First-principles data

| formula | functional | remark | theoretical E$_{g}$ [eV] |
|---|---|---|---|
| cubic FeVSb | GW (G0W0@LDA) | doubtful: the gap is so narrow that the bands may be crossed or inverted | 0.11 |